- complex of a 4-fold coordinated vacancy with neighboring Ta and Al atoms in HfO2 for Δμ(O) = −1.8 eV: VASP (PBEsol, Makov-Payne) optical depth of the first electron 2.46 eV, correlation energy U 0.146 eV